{"formula": "clean Si(001)-2×1", "case": "reaction PH3(g) → PH2* + H* (dissociative adsorption; PH2 goes to the Si atom and H to the Sn atom) at the two atoms of one dimer (bare Si and bare Sn), 2.36 nm² cell", "xc": "transition-state theory on r²SCAN+rVV10", "remark": "this method missed its lab check on barriers", "log₁₀ of the first-order rate constant for reaction from the adsorbed state, in s⁻¹, at 800 °C": 7.7, "log₁₀ of the first-order rate constant for reaction from the adsorbed state, in s⁻¹, at 1000 °C": 8.5}
{"formula": "H-covered Si(001)-2×1", "case": "reaction Ge2H6(g) + H* → GeH3* + GeH4(g) (exchange with a surface group; the molecule's Ge atom gives one of its own H atoms to the leaving group, and takes the surface's) at a surface Ge atom next to Ge, 2.36 nm² cell", "xc": "transition-state theory on ωB97M-V//r²SCAN+rVV10 with a CCSD(T) cluster correction", "remark": "not checked against measurements", "log₁₀ of the first-order rate constant for reaction from the adsorbed state, in s⁻¹, at 800 °C": 5.5, "log₁₀ of the first-order rate constant for reaction from the adsorbed state, in s⁻¹, at 1000 °C": 6.9}
{"formula": "otherwise H-terminated Si(001)-(2×1)", "case": "reaction PH2* + H* → PH* + H2(g) (elimination from an adsorbed fragment; the group's H leaves with the other site's H, and its P atom bonds to that site) at the two atoms of one dimer (Si-PH2 and Si-H), 2.36 nm² surface cell", "xc": "transition-state theory on RPBE//r²SCAN+rVV10", "remark": "not checked against measurements; a spin crossing wasn't calculated", "log10(k/s⁻¹) at 400 °C": -2.5, "log10(k/s⁻¹) at 600 °C": 1.4, "log10(k/s⁻¹) at 800 °C": 3.8, "log10(k/s⁻¹) at 1000 °C": 5.5}
{"formula": "α-cristobalite SiO2(101) with 4.9 single silanols per nm²", "case": "reaction O-SiCl3* + H2O + H2O → O-SiCl2(OH)* + HCl + H2O (co-reactant's ligand exchange; following O-H* + SiCl4 → O-SiCl3* + HCl; the grafted Si is bonded to one O of the surface), 1.63 nm² cell", "xc": "transition-state theory on ωB97M-V//r²SCAN+rVV10 with a CCSD(T) cluster correction", "remark": "r2SCAN+rVV10 missed its lab check on barriers; a higher saddle may lie on the way; the products lie above the transition state", "log₁₀ of the first-order rate constant for reaction from the adsorbed state, in s⁻¹, at 100 °C": 2.5, "log₁₀ of the first-order rate constant for reaction from the adsorbed state, in s⁻¹, at 200 °C": 4.4, "log₁₀ of the first-order rate constant for reaction from the adsorbed state, in s⁻¹, at 300 °C": 5.7, "log₁₀ of the first-order rate constant for reaction from the adsorbed state, in s⁻¹, at 400 °C": 6.5}
{"formula": "clean (101̄0) surface of AlN", "case": "reaction NH3(g) → NH2* + H* (dissociative adsorption; NH2 goes to the Al atom and H to the N atom) at two bonded surface atoms (bare Al and bare N), 1.23 nm² surface cell", "xc": "transition-state theory on r²SCAN+rVV10", "remark": "this method missed its lab check on barriers", "log₁₀ of the first-order rate constant for reaction from the adsorbed state, in s⁻¹, at 1100 °C": 11.0, "log₁₀ of the first-order rate constant for reaction from the adsorbed state, in s⁻¹, at 1350 °C": 11.4, "log₁₀ of the first-order rate constant for reaction from the adsorbed state, in s⁻¹, at 1600 °C": 11.7}
{"formula": "clean m-ZrO₂(1̄11)", "case": "ligand transfer O* + NbCl5 → O-NbCl4* + Cl*, which hands Cl to a top Zr atom (originally bonded to 6 O), 1.33 nm² surface cell", "xc": "transition-state theory on ωB97M-V//r²SCAN+rVV10", "remark": "not checked against measurements; a higher saddle may lie on the way", "log10 of the first-order rate constant in s⁻¹ for reaction of the adsorbed reactant at 150 °C": 7.7, "log10 of the first-order rate constant in s⁻¹ for reaction of the adsorbed reactant at 250 °C": 8.6, "log10 of the first-order rate constant in s⁻¹ for reaction of the adsorbed reactant at 350 °C": 9.2}
{"formula": "Ge(100)-(2×1), with one H on each dimer atom", "case": "reaction Ge-H* + MoO2Cl2 → Ge-MoO2Cl* + HCl (ligand exchange on a hydrogen-ended surface), 1.28 nm² cell", "xc": "transition-state theory on HSE06-D3(BJ)//r²SCAN+rVV10", "remark": "not checked against measurements", "log₁₀ of the first-order rate constant for reaction from the adsorbed state, in s⁻¹, at 300 °C": 4.0, "log₁₀ of the first-order rate constant for reaction from the adsorbed state, in s⁻¹, at 400 °C": 5.3}
{"formula": "hydroxylated rutile SnO₂ (110) surface with terminal and bridging OH densities of 4.7 and 4.7 nm⁻² respectively", "case": "reaction O-H* + InEt3 → O-InEt2* + C2H6 (first ligand exchange), 1.29 nm² surface cell", "xc": "transition-state theory on HSE06-D3(BJ)//r²SCAN+rVV10", "remark": "r2SCAN+rVV10 missed its lab check on barriers; a lower path may exist; other bonds change too; sensitive to the slab's thickness", "log₁₀ of the first-order rate constant for reaction from the adsorbed state, in s⁻¹, at 100 °C": 11.0, "log₁₀ of the first-order rate constant for reaction from the adsorbed state, in s⁻¹, at 200 °C": 11.4, "log₁₀ of the first-order rate constant for reaction from the adsorbed state, in s⁻¹, at 300 °C": 11.6, "log₁₀ of the first-order rate constant for reaction from the adsorbed state, in s⁻¹, at 400 °C": 11.8}
{"formula": "biaxially strained (−3.0%) clean Si(001)-(2×1)", "case": "reaction Sb (second layer) + Si (top layer) → Sb (top layer) + Si (second layer) (direct exchange between the top two layers; the two bonded atoms swap places directly, with no adatom or vacancy to help), 2.22 nm² surface cell", "xc": "transition-state theory on HSE06-D3(BJ)//r²SCAN+rVV10", "remark": "not checked against measurements", "log10(k/s⁻¹) at 400 °C": 7.6, "log10(k/s⁻¹) at 600 °C": 8.9, "log10(k/s⁻¹) at 800 °C": 9.7, "log10(k/s⁻¹) at 1000 °C": 10.2}
{"formula": "Mo(110) + 3.6 I nm⁻² (terrace)", "case": "etch step *MoI2 + *I → MoI3(g) (the Mo is an adatom, and takes I from the terrace), 1.12 nm² surface cell", "xc": "transition-state theory on RPBE//r²SCAN+rVV10", "remark": "not checked against measurements; a higher saddle may lie on the way; another form of the site takes a further ligand with no barrier; the products lie above the transition state", "log10(k/s⁻¹) for barrier crossing at 25 °C": 7.7, "log10(k/s⁻¹) for barrier crossing at 250 °C": 9.7, "log10(k/s⁻¹) for barrier crossing at 600 °C": 10.7}
{"formula": "hydroxyl-covered α-Al₂O₃(0001) surface bearing 15.3 bridging OH groups nm⁻²", "case": "reaction O-HfCl3* + H2O → O-HfCl2(OH)* + HCl (co-reactant's ligand exchange; following O-H* + HfCl4 → O-HfCl3* + HCl; the grafted Hf is bonded to one O and two OH of the surface), 1.37 nm² surface cell", "xc": "transition-state theory on r²SCAN+rVV10", "remark": "this method missed its lab check on barriers; the products lie above the transition state", "log₁₀ of the first-order rate constant for reaction from the adsorbed state, in s⁻¹, at 300 °C": 7.9, "log₁₀ of the first-order rate constant for reaction from the adsorbed state, in s⁻¹, at 400 °C": 8.7}
{"formula": "clean Si(001)-2×1, with one P atom in the nearest like top site that isn't bonded to the site", "case": "reaction SiH2Cl2(g) → SiHCl2* + H* (dissociative adsorption) at the two atoms of one dimer (bare Si and bare Si), 2.36 nm² cell", "xc": "transition-state theory on r²SCAN+rVV10", "remark": "this method missed its lab check on barriers", "log₁₀ of the first-order rate constant for reaction from the adsorbed state, in s⁻¹, at 800 °C": 10.4, "log₁₀ of the first-order rate constant for reaction from the adsorbed state, in s⁻¹, at 1000 °C": 10.5}
{"formula": "bare TiN(100)", "case": "reaction SiH4 → SiH3* + H* (dissociative adsorption), 1.16 nm² cell", "xc": "transition-state theory on rev-vdW-DF2//r²SCAN+rVV10", "remark": "r2SCAN+rVV10 missed its lab check on barriers; its electronic state is in doubt", "log₁₀ of the first-order rate constant for reaction from the adsorbed state, in s⁻¹, at 300 °C": 7.6, "log₁₀ of the first-order rate constant for reaction from the adsorbed state, in s⁻¹, at 400 °C": 8.5}
{"formula": "W(110) + 3.5 F nm⁻² (terrace)", "case": "etch step *WF4 + *F → WF5(g) (the W is an adatom, and takes F from the terrace), 1.13 nm² surface cell", "xc": "transition-state theory on rev-vdW-DF2//r²SCAN+rVV10", "remark": "not checked against measurements; the products lie above the transition state; the reference surface isn't in its lowest form; the surface rearranged as it relaxed", "log10(k/s⁻¹) for barrier crossing at 25 °C": -2.1, "log10(k/s⁻¹) for barrier crossing at 250 °C": 3.8, "log10(k/s⁻¹) for barrier crossing at 600 °C": 7.0}
{"formula": "Ru(0001) + 4.0 Br nm⁻² (terrace)", "case": "etch step *RuBr + *Br → RuBr2(g) (the Ru is an adatom, and takes Br from the terrace), 1.01 nm² surface cell", "xc": "transition-state theory on RPBE//r²SCAN+rVV10", "remark": "not checked against measurements; a higher saddle may lie on the way; the products lie above the transition state", "log10(k/s⁻¹) for barrier crossing at 25 °C": 4.7, "log10(k/s⁻¹) for barrier crossing at 250 °C": 8.0, "log10(k/s⁻¹) for barrier crossing at 600 °C": 9.7}
{"formula": "H-covered InP(001)-2×2", "case": "reaction Mg(C5H5)2(g) + H* → MgC5H5* + C5H6(g) (exchange with a surface group; the molecule's C atom bonds to the surface group's H atom, and the rest of the molecule stays on the surface) at a surface P atom, one H on each dimer, 1.39 nm² cell", "xc": "transition-state theory on ωB97M-V//r²SCAN+rVV10", "remark": "not checked against measurements; the products lie above the transition state", "log₁₀ of the first-order rate constant for reaction from the adsorbed state, in s⁻¹, at 400 °C": 5.0, "log₁₀ of the first-order rate constant for reaction from the adsorbed state, in s⁻¹, at 550 °C": 6.4, "log₁₀ of the first-order rate constant for reaction from the adsorbed state, in s⁻¹, at 700 °C": 7.4}
{"formula": "4H-SiC (0001̄) surface with the remaining sites H-covered", "case": "reaction BH2* → BH* + H* (decomposition of an adsorbed fragment; the group's H moves to a surface C atom that is two bonds from its site) at two neighbouring top atoms (C-BH2 and bare C), 0.98 nm² surface cell", "xc": "transition-state theory on r²SCAN+rVV10", "remark": "this method missed its lab check on barriers", "log10(k/s⁻¹) at 1100 °C": 9.1, "log10(k/s⁻¹) at 1350 °C": 9.7, "log10(k/s⁻¹) at 1600 °C": 10.2}
{"formula": "β-Si₃N₄(0001) terminated with 6.0 NH₂ and 6.0 NH groups per nm²", "case": "reaction Ru(dmbd)(CO)3 → Ru(dmbd)(CO)2* + CO (neutral ligand's displacement; dmbd = 2,3-dimethylbutadiene), 1.50 nm² surface cell", "xc": "transition-state theory on HSE06-D3(BJ)//r²SCAN+rVV10", "remark": "not checked against measurements", "log₁₀ of the first-order rate constant for reaction from the adsorbed state, in s⁻¹, at 100 °C": -9.6, "log₁₀ of the first-order rate constant for reaction from the adsorbed state, in s⁻¹, at 200 °C": -4.9, "log₁₀ of the first-order rate constant for reaction from the adsorbed state, in s⁻¹, at 300 °C": -1.8, "log₁₀ of the first-order rate constant for reaction from the adsorbed state, in s⁻¹, at 400 °C": 0.3}
{"formula": "otherwise clean GaN(10-10)", "case": "reaction H* + H* → H2(g) (recombinative desorption) at two top atoms that surface each other across a trough (Ga-H and N-H), 1.32 nm² cell", "xc": "transition-state theory on HSE06-D3(BJ)//r²SCAN+rVV10", "remark": "r2SCAN+rVV10 missed its lab check on barriers", "log10(k/s⁻¹) at 700 °C": 5.9, "log10(k/s⁻¹) at 900 °C": 7.1, "log10(k/s⁻¹) at 1100 °C": 8.0}
{"formula": "H-terminated Si(001)-(2×1) apart from the reaction site, with one subsurface As atom directly below the reaction site", "case": "reaction SiH2Cl2(g) → SiH2Cl* + Cl* (dissociative adsorption) at the two atoms of one dimer (bare Si and bare Si), 2.36 nm² surface cell", "xc": "transition-state theory on rev-vdW-DF2//r²SCAN+rVV10", "remark": "r2SCAN+rVV10 missed its lab check on barriers; a barrierless path may exist", "log₁₀ of the first-order rate constant for reaction from the adsorbed state, in s⁻¹, at 800 °C": 10.4, "log₁₀ of the first-order rate constant for reaction from the adsorbed state, in s⁻¹, at 1000 °C": 10.6}
{"formula": "H-precovered Si₀.₇₅Ge₀.₂₅(001)-(2×1), reaction site excepted", "case": "reaction SiH2Cl2(g) → SiH2Cl* + Cl* (dissociative adsorption) at the two atoms of one dimer (bare Si and bare Si), 2.41 nm² surface cell", "xc": "transition-state theory on r²SCAN+rVV10", "remark": "this method missed its lab check on barriers; one random arrangement of the alloy", "log₁₀ of the first-order rate constant for reaction from the adsorbed state, in s⁻¹, at 800 °C": 11.5, "log₁₀ of the first-order rate constant for reaction from the adsorbed state, in s⁻¹, at 1000 °C": 11.5}